Mn2CrOsO6 (space group R3) | r2SCAN+U | bulk modulus: 202 GPa
Mn2CoAl (space group P42/mnm, no. 136) | r²SCAN | bulk modulus: 110 GPa
Fe3Rh2 (space group R-3m, no. 166) | r²SCAN | bulk modulus: 201 GPa
aluminum nitride (space group Fd-3, no. 203) | r²SCAN | bulk modulus: 109 GPa [measured: AlN (wurtzite, P63mc): bulk modulus 210 GPa (300 K)]
K2CuMn2(SH)S3 (space group Cm, no. 8) | r²SCAN | bulk modulus: 25 GPa
BeB9O13(OH)3 (space group P1) | r²SCAN | bulk modulus: 147 GPa
Pb2ScOsO6 (space group R3, no. 146) | r²SCAN | bulk modulus: 29 GPa
Nb2Mn3Be (space group R-3m) | GGA-PBEsol | bulk modulus: 240 GPa
Cu4Nb3WO12 (space group Cm, no. 8) | r²SCAN | bulk modulus: 77 GPa
CaLa3Mn2TiNbO12 (space group P1, no. 1) | r2SCAN+U | bulk modulus: 154 GPa
CoRu2 (space group P-3m1, no. 164) | r²SCAN | bulk modulus: 281 GPa
Cu2Mg3O5 (space group C2/m, no. 12) | r2SCAN+U | bulk modulus: 144 GPa
Ti3CrCo4GeSi3 (space group Pm, no. 6) | r²SCAN | bulk modulus: 171 GPa
Cu3O2 (space group I41/amd, no. 141) | r2SCAN+U | bulk modulus: 131 GPa
CsTi3Bi5 (space group P6/mmm, no. 191) | r²SCAN | bulk modulus: 26 GPa
antifluorite rubidium oxide (space group Fm-3m, no. 225) | r²SCAN | bulk modulus: 28 GPa